{"formula": "AlP (F-43m) with Ge on 6.25% of the Al sites (1.5×10²¹ cm⁻³)", "case": "periodic array of neutral dopants, at the undoped r2SCAN lattice", "xc": "DFT-r2SCAN", "remark": "not checked against measurements", "⟨Δa/a⟩ expected on full cell relaxation [%]": -0.014, "ratio of linear lattice strain to dopant concentration, ε/N [Å³]": -0.09, "calculated energy gap change attributable purely to doping-induced lattice strain [eV]": -0.001}
{"formula": "metal-insulator-metal stack (monoclinic HfO2(001), Ti3AlC(001) electrodes)", "case": "O atom (bonded to 2 Hf at 2.02 to 2.05 Å and 1 Y at 2.27 Å; bonded to the added Y; 4.8 Å into the monoclinic HfO2(001) from the electrode's outer plane) at Y on Hf's site (2.9 Å into the monoclinic HfO2(001) from the electrode's outer plane) in a stack", "xc": "LAK ΔSCF on r2SCAN geometries", "remark": "atoms' shifts narrowly missed their lab check; one small model of the interface; the stack's own moments are left out", "O 1s binding energy shift with respect to the same atom without the defect [eV]": -0.27}
{"formula": "threefold-coordinated Ge with two Si and one Ge neighbours and an unpaired dangling bond, near SiO2 on relaxed Si0.25Ge0.75(001)", "case": "1.4 Å into the Si0.25Ge0.75 from interface 1, total charge 0, reaction: Ge-H → bare Ge + H in a nearby bond", "xc": "RPBE", "remark": "one path at one site in one model; more than one step, with one saddle converged; the same calculation in HSE06 missed its lab check", "barrier for the forward reaction [eV]": 1.91, "backward barrier [eV]": 0.46}
{"formula": "an adlayer of atomic Rh on Rh(100)", "case": "1.16 nm² cell", "xc": "rev-vdW-DF2", "remark": "not checked against measurements; at best metastable in rev-vdW-DF2; lies above a mixture of thinner and denser layers in rev-vdW-DF2", "average formation energy per adsorbate with respect to solid Rh, 15.5 adsorbates/nm² [eV]": 0.16}